{"formula": "Co2CrGe Heusler alloy", "xc": "DFT (PBEsol)", "total magnetic moment per atom [μB per atom]": 1.0}
{"formula": "Os2PuSn2", "sg": "I4/mmm", "xc": "rVV10+SOC", "near-Fermi-level density of states (DOS, window half-width ≈ 0.2 eV) [states/eV per atom]": 1.612, "largest local spin magnetic moment μ_spin [Bohr magnetons]": 4.862, "largest orbital moment magnitude on any atom [Bohr magnetons]": 2.274}